| Formula | Symmetry | Case | Method | Remark | Result |
|---|---|---|---|---|---|
| 4H-SiC | P63mc | interstitial C, net spin 2 μB at charge 0 and 1 μB at charge -1, in a metastable form at charge 0 | DFT-HSE06 | - | E(0/-) - E_VBM 2.45 eV; E_CBM - E(0/-) 0.69 eV |
| m-HfO2 | - | Tc on Hf's site, net spin 1 μB at charge -2 and 0 μB at charge -3 | DFT-r2SCAN | one charge is never the lowest (negative U); this method missed its lab check | E(2-/3-) - E_VBM 4.37 eV; E_CBM - E(2-/3-) 0.22 eV |
| monoclinic ZrO2 | P21/c | interstitial F, net spin 2 μB at charge +1 and 1 μB at charge 0, in a metastable form at charge 0 | DFT-r2SCAN | the same atoms are lower as another defect; the host itself traps this carrier about as well; this method missed its lab check | E(+/0) - E_VBM 0.03 eV; E_CBM - E(+/0) 4.12 eV |
| Mo_W + H adatom pair in a suspended 2H-WSe₂ monolayer | - | - | rev-vdW-DF2 | the same atoms are lower as another defect; such values missed their lab check | E(+/0) - E_VBM 0.57 eV; E_CBM - E(+/0) 1.03 eV; absolute (+1/0) transition level (vacuum level = 0) -4.74 eV; E(0/-) - E_VBM 1.27 eV; E_CBM - E(0/-) 0.33 eV; absolute (0/-1) transition level (vacuum level = 0) -4.04 eV |
| α-Si₃N₄ | - | Ca_Si defect, at the 6c position, 4 × N at ⟨d⟩ = 1.74 Å | r2SCAN with HSE06 band edges + a polaron self-interaction correction | the host's gap may be too narrow | E(-/2-) - E_VBM 3.13 eV; E_CBM - E(-/2-) 3.01 eV |
| low-density amorphous InGaZnO₄ (5.53 g/cm³) with one O atom replaced by N | - | averaged over sites | DFT-HSE06 | a learned potential made the glass; not checked against measurements, and a related check on crystals missed | E(+/-) - E_VBM 1.63 eV |
| diamond cubic Si | Fd-3m | Bi on Si's site next to Zn on Si's site, net spin 1 μB at charge 0 and 0 μB at charge -1 | HISS | this method missed its lab check | E(0/-) - E_VBM 0.43 eV; E_CBM - E(0/-) 0.99 eV |
| Ge | - | Tiᵢ defect | DFT-HSE06 | an unsure finite-size correction; a lower state may be missing; spin-orbit coupling matters here, and is left out; less sure for a partly filled d or f shell; a charge may not be stable; this method missed its lab check | E(2+/+) - E_VBM 0.14 eV; E_CBM - E(2+/+) 0.62 eV |
| zircon-type HfSiO₄ | - | Hᵢ defect | G0W0 from r2SCAN + r2SCAN relaxation energies | a lower state may be missing; the host's gap may be too narrow; not converged with the cell's size; not checked against measurements | E(+/-) - E_VBM 5.18 eV |
| quartz (SiO₂) | P3₂21 | Os_Si defect, most favourable atomic arrangement for each defect charge | DFT-HSE06 | the spin is unsure; not checked against measurements | E(0/-) - E_VBM 4.61 eV; pressure coefficient of ε(0/-1) − E_V 37 meV/GPa; ∂(E_CBM − ε(0/-1))/∂P 68 meV/GPa |
| GaN | - | V_N defect, N↑ − N↓ equivalent to 1 μB at q = +2 and 0 μB at q = +1 | DFT-r2SCAN | one charge is never the lowest (negative U); one charge would lose its carrier to a band; this method missed its lab check | E(2+/+) - E_VBM -0.13 eV; E_CBM - E(2+/+) 2.49 eV |
| Cu_Mo defect in a free-standing 2H-MoS₂ monolayer | - | - | r2SCAN+rVV10 with spin–orbit coupling | such values missed their lab check | E(+/0) - E_VBM 0.14 eV; E_CBM - E(+/0) 1.59 eV; absolute (+1/0) transition level (vacuum level = 0) -5.99 eV; E(0/-) - E_VBM 1.06 eV; E_CBM - E(0/-) 0.67 eV; absolute (0/-1) transition level (vacuum level = 0) -5.06 eV |
| Ti on Se's site in free-standing monolayer 2H-MoSe2 | - | - | DFT-HSE06 | a charge is only barely stable; such values missed their lab check | E(0/-) - E_VBM 1.88 eV; E_CBM - E(0/-) 0.09 eV; absolute (0/-1) transition level (vacuum level = 0) -3.84 eV |
| interstitial Ru solute atom in amorphous Si:H with c_H = 10 at.% | - | averaged over cells with only the lowest-energy site of each counted | DFT-r2SCAN | not checked against measurements; a learned potential made the glass; an electronic state is unsure; charge or spin leaves the guest in some cells; inside a band | E(2+/+) - E_VBM -0.17 eV |
| Ti on W's site in free-standing monolayer 2H-WS2 | - | - | r2SCAN+rVV10 | such values missed their lab check | E(0/-) - E_VBM 0.71 eV; E_CBM - E(0/-) 1.27 eV; absolute (0/-1) transition level (vacuum level = 0) -5.25 eV; E(-/2-) - E_VBM 1.80 eV; E_CBM - E(-/2-) 0.17 eV; absolute (-1/-2) transition level (vacuum level = 0) -4.15 eV |
| rutile MgF2 | P42/mnm | P on Mg's site | G0W0 from r2SCAN + r2SCAN relaxation energies | an unsure finite-size correction; the host's gap may be too narrow; not converged with the cell's size; not checked against measurements | E(3+/+) - E_VBM 5.35 eV; E(2-/3-) - E_VBM 10.60 eV |
| wurtzite ZnO | P63mc | interstitial Ru | G0W0 from r2SCAN + r2SCAN relaxation energies | a lower state may be missing; less sure for a partly filled d or f shell; an unsure finite-size correction; the host's gap may be too narrow; a doubtful quasiparticle; not converged with the cell's size; not checked against measurements | E(3+/2+) - E_VBM 1.36 eV |
| alpha-Al2O3 | R-3c | P on O's site | G0W0 from r2SCAN + r2SCAN relaxation energies | an unsure finite-size correction; the host's gap may be too narrow; not converged with the cell's size; not checked against measurements | E(5+/4+) - E_VBM 2.87 eV; E(4+/3+) - E_VBM 3.62 eV; E(3+/+) - E_VBM 4.12 eV |
| anatase (TiO₂) | - | Pt_Ti defect | r2SCAN with HSE06 band edges | spin-orbit coupling matters here, and is left out; less sure for a partly filled d or f shell; the host's gap is unsure | E(3+/2+) - E_VBM 0.76 eV; E_CBM - E(3+/2+) 2.88 eV; E(0/2-) - E_VBM 3.27 eV; E_CBM - E(0/2-) 0.36 eV |